DFT results

Within r2SCAN, hexagonal magnesium ruthenium iridium germanide Mg₄RuIrGe₂ [P6̄m2, hexagonal] is found to have a plasma frequency along the a axis of 6.0 eV and a c-axis plasma frequency of 2.4 eV.

Within PBEsol, orthorhombic SmCo₂In intermetallic [Pmma, orthorhombic] is found to have a plasma frequency per spin channel of 1.8 eV, a DOS at E_F per spin channel of 0.70 per eV per atom, a spin-resolved e–ph coupling parameter, either spin of 1.41 and a transport e-ph coupling strength for each spin direction of 1.11.

hexagonal LaAuIn intermetallic [P6̄2m, hexagonal] was studied in PBEsol + SOC, where its plasma frequency along the a axis equals 2.0 eV and its c-axis plasma frequency equals 3.5 eV.

cubic scandium thallium boride Sc₃TlB [Pm3̄m, cubic] was studied in PBEsol + SOC, where its unscreened plasma energy ħω_pl equals 2.5 eV, its root mean square electron velocity on the Fermi surface equals 0.20 ×10⁶ m/s, its DOS at E_F summed over both spin channels equals 1.18 per eV per atom, its electron-phonon coupling parameter λ_ep equals 0.76, its transport electron-phonon coupling constant equals 0.78 and its phonon energy at which the cumulative transport electron-phonon coupling reaches half its total equals 18 meV.

Within r2SCAN, hexagonal YNiAl intermetallic [P6̄2m, hexagonal] is found to have a plasma frequency along the a axis of 3.4 eV and a c-axis plasma frequency of 5.2 eV.

tetragonal lanthanum copper silicide LaCu₂Si₂ [I4/mmm, tetragonal] was studied in r2SCAN, where its unscreened plasma energy ħω_pl equals 5.0 eV, its root mean square electron velocity on the Fermi surface equals 0.76 ×10⁶ m/s, its DOS at E_F summed over both spin channels equals 0.28 per eV per atom, its electron-phonon coupling parameter λ_ep equals 0.29, its transport electron-phonon coupling constant equals 0.30 and its phonon energy at which the cumulative transport electron-phonon coupling reaches half its total equals 16 meV.

Within PBEsol + SOC, orthorhombic Y₄Sb₃Te [Pmmm, orthorhombic] is found to have an unscreened plasma energy ħω_pl of 3.6 eV, a root mean square electron velocity on the Fermi surface of 0.73 ×10⁶ m/s, an Allen–Dynes logarithmically averaged phonon energy of 14 meV, an Allen–Dynes root-mean-square phonon frequency ω_2 of 16 meV, a λ⟨(ħω)²⟩ of 51 meV² and a phonon energy at which the cumulative electron-phonon coupling λ(ω) reaches half its total of 18 meV.

Within r2SCAN, Ta5Sb4 [I4/m] is found to have an unscreened plasma energy ħω_pl of 2.9 eV, a root mean square electron velocity on the Fermi surface of 0.40 ×10⁶ m/s, an Allen–Dynes logarithmically averaged phonon energy of 12 meV, an Allen–Dynes root-mean-square phonon frequency ω_2 of 15 meV, a λ⟨(ħω)²⟩ of 80 meV² and a phonon energy at which the cumulative electron-phonon coupling λ(ω) reaches half its total of 12 meV.

cubic Sr₃Ir₄Sn₄ intermetallic [I4̄3m, cubic] was studied in PBEsol + SOC, where its unscreened plasma energy ħω_pl equals 2.0 eV, its root mean square electron velocity on the Fermi surface equals 0.20 ×10⁶ m/s, its DOS at E_F summed over both spin channels equals 0.90 per eV per atom, its electron-phonon coupling parameter λ_ep equals 0.64, its transport electron-phonon coupling constant equals 0.63 and its phonon energy at which the cumulative transport electron-phonon coupling reaches half its total equals 12 meV.

orthorhombic LaPd intermetallic [Cmcm, orthorhombic] was studied in r2SCAN, where its unscreened plasma energy ħω_pl equals 4.8 eV, its root mean square electron velocity on the Fermi surface equals 0.57 ×10⁶ m/s, its DOS at E_F summed over both spin channels equals 0.69 per eV per atom, its electron-phonon coupling parameter λ_ep equals 0.46, its transport electron-phonon coupling constant equals 0.46 and its phonon energy at which the cumulative transport electron-phonon coupling reaches half its total equals 8.3 meV.

Within r2SCAN, monoclinic Ba₂ZnIn₃ intermetallic [Cm, monoclinic] is found to have an unscreened plasma energy ħω_pl of 2.9 eV, a root mean square electron velocity on the Fermi surface of 0.49 ×10⁶ m/s, a DOS at E_F summed over both spin channels of 0.43 per eV per atom, an electron-phonon coupling parameter λ_ep of 0.44, a transport electron-phonon coupling constant of 0.46 and a phonon energy at which the cumulative transport electron-phonon coupling reaches half its total of 9.0 meV.

orthorhombic ThPt intermetallic [Cmcm, orthorhombic] was studied in r2SCAN, where its unscreened plasma energy ħω_pl equals 5.1 eV, its root mean square electron velocity on the Fermi surface equals 0.63 ×10⁶ m/s, its DOS at E_F summed over both spin channels equals 0.63 per eV per atom, its electron-phonon coupling parameter λ_ep equals 0.35, its transport electron-phonon coupling constant equals 0.33 and its phonon energy at which the cumulative transport electron-phonon coupling reaches half its total equals 8.7 meV.